First-principles data

Q: What does DFT-r2SCAN give for the Mg–N complex (Mg$_{C}$–N$_{C}$) in diamond (C)?
A: The minimum computed energy of the pair at 2.52 Å relative to the pair at its shortest separation (total charge -1) is 3.03 eV, the minimum computed energy of the pair at 2.95 Å relative to the pair at its shortest separation (total charge -1) is 3.08 eV and the minimum computed energy of the pair at 3.56 Å relative to the pair at its shortest separation (total charge -1) is 3.35 eV.